{"formula": "Th3OsAs2", "sg": "P4/nmm, No. 129", "xc": "r²SCAN", "net magnetic moment [μB per atom]": 0.00}